Computed values

crystal  case  method  calculated smallest direct gap [eV]  experiment
α-LiGaO2  fixed LiRhO2 cell  GW (G0W0 from PBE)  4.968  unstrained LiGaO2 (Pna21): band gap = 5.2 eV